r²SCAN predicts that Y₂CrO₆ (I4̄2m) has an average volume per atom of 13.5 Å3/atom.
HSE06 predicts that TlBiO3 (R3c) has a calculated lowest direct bandgap of 2.76 eV.
PBE predicts that a (112̄0) slab of NiAs-type IrSn (P6₃/mmc) has a specific surface energy of 1.38 J m⁻².
PBE gives the Ni₃Zn/Co/Ni(111) system at a strain of +2% and a temperature of 150 °C a minimum exchange energy with the second layer of 0.22 eV, an adsorption energy per adsorbed CO of -1.72 eV, a stretching frequency ν(C–O) for top-site CO of 2028 cm⁻¹ and a CO surface coverage of 0.50 ML.
r2SCAN+rVV10, against HSE06's band edges gives Tl on the Pb site in CsPb₂Cl₅ (Cmmm) an acceptor ionization energy of the dopant of 0.97 eV and a deepest defect level measured from the nearest band edge of 0.97 eV.
r²SCAN predicts that CsAlS₂ (C2/c) has a formation energy per atom of -1.56 eV per atom.
r²SCAN gives a (101̄0) slab of RbAu₅ (P6/mmm) a specific surface energy of 0.69 J m⁻².
G0W0 from r2SCAN predicts that Mg₂OsH₆ (Fm3̄m) has a calculated difference between the direct and fundamental G0W0 band gaps without excitonic effects of 0.02 eV.
r2SCAN+rVV10 gives a (101̄1) slab of SrMo₂N₃ (P6̄m2) a specific surface energy of 1.55 J m⁻².
r²SCAN gives NaCaSb₃O₉ (R3̄) an average volume per atom of 13.2 Å3/atom.
r²SCAN gives KB4O6Br (P3) a formation energy per atom of -2.39 eV per atom.
r2SCAN+rVV10 predicts that a (101) slab of KSiHS (Pnma) has a specific surface energy of 0.35 J m⁻².
RPBE gives the (210) surface of TiCoAs (Pnma) a RPBE adsorption energy of H of -0.62 eV.
r2SCAN+rVV10 predicts that a (211) slab of inverse perovskite LiBaF₃ has a specific surface energy of 0.89 J m⁻².
r²SCAN predicts that RaZnOSe (Cmcm) has a ρ_calc of 7.24 g/cc, a formation energy with respect to competing phases of 28 meV per atom and an atomisation energy per atom of 3.99 eV per atom.
r²SCAN predicts that NaInO₂ (R3̄m) has a self-trapping energy for holes of 0.40 eV and an ε_STH − ε_VBM of 1.26 eV.
r²SCAN gives CsTcO₄ (Pnma) a magnetization M of 0.00 μB/atom.
r²SCAN gives LuCdO(BO₃) (Pnma) a magnetization M of 0.00 μB/atom.
HSE06+D3 gives ZrNF (P4/nmm) an average volume per atom of 12.8 Å3/atom.
PBE predicts that the (001) surface of La2Au (Pnma) has a specific surface energy of 0.77 J m⁻².
PBE gives a (101̄2) slab of CaAuSb (P6₃/mmc) an electron work function of 3.67 eV.
PBE gives a (101̄0) slab of NaBaPt (P6₃/mmc) (another cut of the same face) (remark: perhaps lowered by a distortion) a specific surface energy of 0.51 J m⁻².
PBE gives the calcium-decorated Σ5(310) boundary of gold an E_GB of -0.250 J m⁻², a work of separation of 1.81 J m⁻², a segregation energy for the most loosely bound solute of -1.15 eV and an e_GB of 1.20 angstrom.
r²SCAN predicts that Cs3MgCl5 (I4/mcm) has a formation energy per atom of -2.27 eV per atom.